Computed values

rhombohedral ditin trioxide (Sn2O3) (space group R-3) was studied in r²SCAN, where its formation energy equals -1.62 eV atom⁻¹.